Simulation summary

m-hafnium oxide, chromium substitutional on hafnium (Cr_Hf), net magnetization 2 μB (q = 0), 3 μB (q = -1) by DD-r2SCAN → transition level above valence band (0/-1) 1.64 eV, transition level below conduction band (0/-1) 4.94 eV
C substitutional at the Sn site of freestanding single-layer 1T-SnS2 by HSE06 hybrid DFT (remark: one charge is never the lowest in HSE06 (negative U); such values missed their lab check) → transition level above valence band (+2/+1) 1.05 eV, transition level below conduction band (+2/+1) 1.48 eV, transition level relative to the vacuum level (+2/+1) -6.39 eV, transition level above valence band (+1/0) 0.68 eV, transition level below conduction band (+1/0) 1.85 eV, transition level relative to the vacuum level (+1/0) -6.77 eV
Al7BN8 in Cm, interstitial Na, an ordered alloy by r2SCAN with HSE06 band edges (remark: a lower state may be missing; the carriers may be the host's own; the host's gap may be too narrow) → transition level above valence band (+1/0) 4.24 eV, transition level below conduction band (+1/0) 0.84 eV
4H-silicon carbide, gold substitutional on silicon (Au_Si), 2b site, CN = 4 (C), d_avg = 1.89 Å by DD-RSH-CAM (remark: spin-orbit coupling matters here, and is left out; less sure for a partly filled d or f shell; a charge may not be stable) → transition level above valence band (+2/+1) 0.18 eV, transition level below conduction band (+2/+1) 3.16 eV
ferroelectric orthorhombic zirconia, arsenic substitutional on zirconium (As_Zr) by G₀W₀@r2SCAN + r2SCAN relaxation energies (remark: the host's gap may be too narrow; not converged with the cell's size; not checked against measurements) → transition level above valence band (+1/-1) 2.53 eV
disilicon dinitride oxide in Cmc2_1, fluorine substitutional on oxygen (F_O) by r2SCAN with HSE06 band edges (remark: the carriers may be the host's own; the host's gap may be too narrow; the carriers probably lie mostly on the host's atoms; this method missed its lab check) → transition level above valence band (+1/-1) 3.86 eV, transition level below conduction band (+1/-1) 2.75 eV
β-Si3N4 in P63/m, P on Si's site next to P on Si's site, in its lowest form at each charge by r2SCAN meta-GGA (remark: not checked against measurements) → transition level above valence band (0/-2) 3.90 eV, pressure coefficient of the transition level's height above the valence band (0/-2) 17 meV/GPa, pressure coefficient of the transition level's depth below the conduction band (0/-2) -3 meV/GPa
diamond cubic Si in Fd-3m, K on Si's site by r2SCAN with HSE06 band edges → transition level above valence band (+1/0) 0.57 eV, transition level below conduction band (+1/0) 0.57 eV; vs expt.: Si (Fd-3m): defect level below the conduction band = 0.26 eV (for K, donor)
boron nitride in F-43m, boron self-interstitial (B_i), ground-state configuration in each charge state by HSE06 hybrid DFT (remark: not checked against measurements) → transition level above valence band (+1/0) 3.79 eV, pressure coefficient of the transition level's height above the valence band (+1/0) 8 meV/GPa, pressure coefficient of the transition level's depth below the conduction band (+1/0) -5 meV/GPa
ordered GeSe0.75S0.25 in P-1, boron substitutional on germanium (B_Ge), atomically ordered alloy, substitution at the 2i Wyckoff site, 3 neighbouring Se atoms, average site–Se distance 2.55 Å by DD-RSH-CAM (remark: this method missed its lab check) → transition level above valence band (+1/-1) 1.05 eV, transition level below conduction band (+1/-1) 0.38 eV
fluorite ceria, chromium in an interstitial position (Cr_i) by HSE06 hybrid DFT (remark: a lower state may be missing; less sure for a partly filled d or f shell; r2SCAN misplaces the host's 4f levels; the host's gap may be too narrow; this method missed its lab check) → transition level above valence band (+4/+3) 1.48 eV, transition level below conduction band (+4/+3) 2.15 eV, transition level above valence band (+3/+2) 3.01 eV, transition level below conduction band (+3/+2) 0.62 eV
tetragonal rutile tin dioxide, arsenic substitutional on oxygen (As_O) by DD-RSH-CAM (remark: a lower state may be missing; the host's gap may be too wide; this method missed its lab check) → transition level above valence band (+3/+1) 3.51 eV, transition level below conduction band (+3/+1) 0.64 eV, transition level above valence band (+1/0) 3.59 eV, transition level below conduction band (+1/0) 0.55 eV, transition level above valence band (0/-1) 4.02 eV, transition level below conduction band (0/-1) 0.12 eV
bixbyite indium oxide, nickel substitutional on indium (Ni_In), 8a site, CN = 6 (O), d_avg = 2.18 Å by DD-RSH-CAM (remark: less sure for a partly filled d or f shell; the host's gap may be too wide; this method missed its lab check) → transition level above valence band (+1/0) 0.58 eV, transition level below conduction band (+1/0) 3.10 eV, transition level above valence band (0/-1) 1.85 eV, transition level below conduction band (0/-1) 1.83 eV
rutile titanium dioxide in P4_2/mnm, gallium substitutional on titanium (Ga_Ti) by r2SCAN with HSE06 band edges + a polaron self-interaction correction (remark: a charge may not be stable; the host's gap is unsure; the carriers probably lie mostly on the host's atoms; this method missed its lab check) → transition level above valence band (+1/0) 0.07 eV, transition level below conduction band (+1/0) 3.30 eV, transition level above valence band (0/-1) 0.14 eV, transition level below conduction band (0/-1) 3.24 eV
adatom of H on free-standing monolayer MoS2 (2H) under 2% biaxial tension by HSE06 hybrid DFT (remark: such values missed their lab check) → transition level above valence band (+1/0) 1.14 eV, transition level below conduction band (+1/0) 0.61 eV, transition level relative to the vacuum level (+1/0) -5.14 eV, transition level above valence band (0/-1) 1.96 eV, transition level below conduction band (0/-1) -0.21 eV, transition level relative to the vacuum level (0/-1) -4.32 eV
aluminum nitride, arsenic substitutional on nitrogen (As_N) by HSE06 hybrid DFT (remark: a charge may not be stable; the host's gap may be too narrow) → transition level above valence band (+3/+2) 0.49 eV, transition level below conduction band (+3/+2) 5.11 eV, transition level above valence band (+2/+1) 0.54 eV, transition level below conduction band (+2/+1) 5.06 eV
2H-tungsten diselenide, iodine substitutional on selenium (I_Se) by G₀W₀@r2SCAN + r2SCAN+rVV10 relaxation energies (remark: not converged with the cell's size; not checked against measurements) → transition level above valence band (+1/0) 1.20 eV
gallium nitride, defect pair of a manganese substitutional on gallium and a vacant gallium site (Mn_Ga–Va_Ga), net magnetization 2 μB (q = -1), 3 μB (q = -2) by r2SCAN meta-GGA (remark: the spin is unsure; may be a broken-symmetry spin state; this method missed its lab check) → transition level above valence band (-1/-2) 1.56 eV, transition level below conduction band (-1/-2) 0.80 eV
ordered Hf0.5Zr0.5O2 in P-1, carbon substitutional on zirconium (C_Zr), ordered alloy by HSE06 hybrid DFT (remark: a charge may not be stable; the carriers may be the host's own; the host's gap may be too narrow) → transition level above valence band (+4/+3) 0.27 eV, transition level below conduction band (+4/+3) 5.18 eV
ScAl7N8 in Cm, Mg on Al's site, an ordered alloy, on the 2a site with 4 N neighbours at a mean 1.91 Å by HSE06 hybrid DFT (remark: the host's gap may be too narrow; not checked against measurements) → transition level above valence band (0/-1) 0.79 eV, transition level below conduction band (0/-1) 4.59 eV
α-Al2O3 in R-3c, In on Al's site by DD-RSH-CAM (remark: the host's gap may be too wide) → transition level above valence band (0/-2) 8.83 eV, transition level below conduction band (0/-2) 1.15 eV
α-quartz silica in P3_221, defect pair of an arsenic substitutional on silicon and a vacant oxygen site (As_Si–Va_O), total magnetic moment 0 μB for q = +1 and 1 μB for q = 0, metastable configuration at q = +1 by r2SCAN meta-GGA (remark: this method missed its lab check) → transition level above valence band (+1/0) 3.53 eV, transition level below conduction band (+1/0) 3.08 eV
interstitial Al atom in borosilicate glass with a B:Si ratio of 4:15, energetically preferred site of each cell, arithmetic mean over cells by r2SCAN+rVV10 on r2SCAN geometries (remark: not checked against measurements; the glass is a bond-switching model) → transition level above valence band (+3/+1) 1.47 eV, transition level above valence band (+1/0) 3.89 eV
In substitutional at the Sn site of freestanding single-layer 1T-SnSe2 by rev-vdW-DF2 (remark: its spin or shape changed in this method; such values missed their lab check) → transition level above valence band (+2/+1) -0.52 eV, transition level below conduction band (+2/+1) 1.23 eV, transition level relative to the vacuum level (+2/+1) -6.69 eV
rhombohedral YOF in R-3m, C on F's site by HSE06 hybrid DFT (remark: the host's gap may be too narrow) → transition level above valence band (+3/+1) 3.41 eV, transition level below conduction band (+3/+1) 3.22 eV, transition level above valence band (+1/-1) 3.97 eV, transition level below conduction band (+1/-1) 2.66 eV, transition level above valence band (-1/-2) 4.45 eV, transition level below conduction band (-1/-2) 2.17 eV
Mo substitutional at the Zr site of freestanding single-layer 1T-ZrS2 by dielectric-dependent range-separated hybrid r2SCAN (remark: such values missed their lab check) → transition level above valence band (0/-1) 1.41 eV, transition level below conduction band (0/-1) 1.45 eV, transition level relative to the vacuum level (0/-1) -6.10 eV
aluminum arsenide, cadmium substitutional on aluminum (Cd_Al) by HSE06 hybrid DFT (remark: may be too deep; a less sure level; not checked against measurements) → transition level above valence band (0/-1) 0.46 eV, transition level below conduction band (0/-1) 1.63 eV
GeSi3 in P-4m2, Sb on Ge's site, an ordered alloy by HSE06 + a hydrogenic model with r2SCAN's band mass (remark: this method missed its lab check) → transition level above valence band (+1/0) 0.90 eV, transition level below conduction band (+1/0) 0.03 eV
Nb substitutional at the Zr site of freestanding single-layer 1T-ZrSe2 by dielectric-dependent range-separated hybrid r2SCAN (remark: depends on the cell's size; such values missed their lab check) → transition level above valence band (-1/-2) 1.67 eV, transition level below conduction band (-1/-2) 0.15 eV, transition level relative to the vacuum level (-1/-2) -4.83 eV
one Ru interstitial in porous carbon-doped oxide (SiCOH) with a methyl-to-Si ratio of 2/3, energetically preferred site of each cell, arithmetic mean over cells by PBEsol on r2SCAN geometries (remark: not checked against measurements; the glass is a bond-switching model; this method may prefer other sites) → transition level above valence band (+2/0) 1.15 eV
S on Se's site in free-standing monolayer SnSe (puckered) by dielectric-dependent range-separated hybrid r2SCAN (remark: the defect holds the carrier little better than the perfect sheet does; such values missed their lab check) → transition level above valence band (0/-2) 2.10 eV, transition level below conduction band (0/-2) 0.10 eV, transition level relative to the vacuum level (0/-2) -2.99 eV
diamond (carbon), substitutional yttrium dopant (Y_C), ground-state configuration in each charge state by HSE06 hybrid DFT (remark: the spin is unsure) → transition level above valence band (+1/0) 1.16 eV, pressure coefficient of the transition level's height above the valence band (+1/0) 1 meV/GPa, pressure coefficient of the transition level's depth below the conduction band (+1/0) 4 meV/GPa